DFT results

CoIrGe$_2$Si$_2$ (R$\bar{3}$m) was studied in HSE06, where its computed E$_g$ equals 0.00 eV.
Within PET-OMat-S (machine-learned potential), Mg$_2$BeZnS$_4$ (R3m) is found to have a formation energy of -1.11 eV atom⁻¹.